Task: estimate the GGA-PBEsol result for ScNO4 (space group I41/amd, #141).
Answer: energy of formation -1.49 eV/atom

Q: What does r²SCAN give for ZrZn3 (space group I4/mmm, #139)?
A: The energy of formation is -0.24 eV/atom.

Q: What does r²SCAN give for an ultrathin sheet of NbWReS6 (remark: doubtful: it includes the strain energy of another functional's geometry)?
A: The energy of formation is -0.95 eV/atom.

Q: What does GGA-PBEsol give for SrHfS3 (space group P4mm)?
A: The energy of formation is -1.74 eV/atom.

Task: estimate the r²SCAN result for NbWV2O8 (space group Cmm2, #35) (FM spin arrangement) (remark: doubtful: it includes the strain energy of another functional's geometry).
Answer: energy of formation -2.55 eV/atom

Task: estimate the GGA-PBE result for PbCaTi2O6 (space group P4/mmm, #123) (remark: doubtful: it includes the strain energy of another functional's geometry).
Answer: energy of formation -2.65 eV/atom

Q: What does PET-OMAD-S (machine-learned potential) give for ordered In0.25Ga0.75Sb (space group P-43m, #215)?
A: The energy of formation is -0.10 eV/atom.

Q: What does optB88-vdW give for ordered W0.5Mo0.5S0.5Se1.5 (space group P3m1, #156) (remark: doubtful: it includes the strain energy of another functional's geometry)?
A: The energy of formation is -0.66 eV/atom.

Task: estimate the LDA result for Ta3W2N5 (space group Amm2, #38).
Answer: energy of formation -1.13 eV/atom

Task: estimate the GGA-PBE result for Re2CoGa (space group Fm-3m) (remark: doubtful: it includes the strain energy of another functional's geometry).
Answer: energy of formation 0.32 eV/atom

Task: estimate the GGA-PBE result for HfSn3O8 (space group P-4m2, #115).
Answer: energy of formation -1.99 eV/atom

Task: estimate the GGA-PBE result for La3LuO6 (space group Cm, #8).
Answer: energy of formation -3.46 eV/atom

Task: estimate the r²SCAN result for Mg3Hg3As2P (space group P-6) (remark: doubtful: it includes the strain energy of another functional's geometry).
Answer: energy of formation -0.17 eV/atom

Task: estimate the GGA-PBE result for ErNiSi (space group Pnma, #62).
Answer: energy of formation -0.84 eV/atom

Q: What does GGA-PBEsol give for Ga2BAs3 (space group P3m1, #156) (remark: doubtful: it includes the strain energy of another functional's geometry)?
A: The energy of formation is -0.02 eV/atom.

Task: estimate the MACE-MPA-0 (machine-learned potential) result for HfCoVSi2 (space group I-4m2, #119).
Answer: energy of formation -0.56 eV/atom